Simulation summary

HSE06 run on Zn2SnGeN4 in Pmn21, no. 31 finished: HSE06 conduction-band complexity factor = 1, smallest principal electron effective mass (HSE06) = 0.17 mₑ, HSE06 conduction-band effective mass in the heavy-mass direction = 0.20 mₑ, minimum vertical separation between the two lowest conduction bands near the CBM (HSE06) = 2.21 eV, assured n-type complexity factor calculated with the HSE06 hybrid functional = 1, assured HSE06 electron DOS effective mass = 0.17 mₑ
HSE06 run on BiMg2InO6 in R3, no. 146 finished: HSE06 conduction-band complexity factor = 1, smallest principal electron effective mass (HSE06) = 0.36 mₑ, HSE06 conduction-band effective mass in the heavy-mass direction = 0.37 mₑ, assured n-type complexity factor calculated with the HSE06 hybrid functional = 1, assured HSE06 electron DOS effective mass = 0.35 mₑ, smallest vertical energy difference, up to 5 eV, between the electron band and the next band near the conduction band edge in HSE06 = 4.29 eV
HSE06 run on MgAl2Te4 in Fd-3m, no. 227 finished: HSE06 conduction-band complexity factor = 0.9, smallest principal electron effective mass (HSE06) = 0.31 mₑ, HSE06 conduction-band effective mass in the heavy-mass direction = 0.31 mₑ, minimum vertical separation between the two lowest conduction bands near the CBM (HSE06) = 0.13 eV, assured n-type complexity factor calculated with the HSE06 hybrid functional = 0.9, assured HSE06 electron DOS effective mass = 0.30 mₑ
HSE06 run on Mg2ZnSeS2 in Cmc21, no. 36 finished: HSE06 conduction-band complexity factor = 1, smallest principal electron effective mass (HSE06) = 0.22 mₑ, HSE06 conduction-band effective mass in the heavy-mass direction = 0.24 mₑ, minimum vertical separation between the two lowest conduction bands near the CBM (HSE06) = 1.1 eV, assured n-type complexity factor calculated with the HSE06 hybrid functional = 1, assured HSE06 electron DOS effective mass = 0.23 mₑ
HSE06 run on TlInO2(OH)2 in Pm, no. 6 finished: HSE06 conduction-band complexity factor = 1, smallest principal electron effective mass (HSE06) = 0.24 mₑ, HSE06 conduction-band effective mass in the heavy-mass direction = 0.27 mₑ, assured n-type complexity factor calculated with the HSE06 hybrid functional = 1, assured HSE06 electron DOS effective mass = 0.24 mₑ